Calculated properties

Within HSE, orthorhombic SnHgAu2S2Te2 (No. 42) (remark: doubtful: it includes the strain energy of another functional's geometry) is found to have a ΔHf of -0.12 eV per atom. tetragonal Co3V (No. 139) was studied in MACE-MPA-0 (machine-learned potential), where its ΔHf equals -0.13 eV per atom. Within r²SCAN, tetragonal AlCd2AgSe4 (No. 121) is found to have a ΔHf of -0.75 eV per atom. Within HSE, orthorhombic Sn2MnZr4Hf2 (No. 38) is found to have a ΔHf of -0.17 eV per atom. Within r²SCAN, SrCuGa (P63/mmc) is found to have a ΔHf of -0.28 eV per atom. Fe3Al4 (I4/mmm) was studied in HSE, where its ΔHf equals -0.12 eV per atom. Within r²SCAN+D4+SOC, trigonal InLi6Ba2 (No. 164) is found to have a ΔHf of -0.12 eV per atom. Within r²SCAN, monoclinic Cu3Bi2YO6 (No. 12) is found to have a ΔHf of -1.50 eV per atom. tetragonal In7Ir2Ca (No. 139) was studied in optB88-vdW (remark: doubtful: it includes the strain energy of another functional's geometry), where its ΔHf equals -0.25 eV per atom. tetragonal PbFeBa2F6 (No. 123) was studied in GGA-PBEsol, where its ΔHf equals -2.25 eV per atom. rhombohedral PdPt2CoSc4 (No. 166) was studied in MACE-MPA-0 (machine-learned potential), where its ΔHf equals -0.94 eV per atom. tetragonal CoRb2F4 (No. 139) (spins ferromagnetic) was studied in LDA (remark: doubtful: it includes the strain energy of another functional's geometry), where its ΔHf equals -2.48 eV per atom. Within PET-MAD-S 1.6 (machine-learned potential), orthorhombic Al2ZnCu3 (No. 74) is found to have a ΔHf of -0.19 eV per atom. tetragonal AlCu3Pt4 (No. 139) was studied in AM05 (remark: doubtful: it includes the strain energy of another functional's geometry), where its ΔHf equals -0.43 eV per atom. Within PET-OMat-S (machine-learned potential), tetragonal In4Nb2Ca (No. 139) is found to have a ΔHf of -0.13 eV per atom. Within r²SCAN, tetragonal SnCo6TeSe (No. 107) (spins ferromagnetic) (remark: doubtful) is found to have a ΔHf of 0.10 eV per atom.